{"compound": "rhombohedral Sb₂Ga₂AlN₅", "space_group": "R3m", "method": "PET-OMat-S (machine-learned potential)", "volume per atom [Å³ per atom]": 14.7}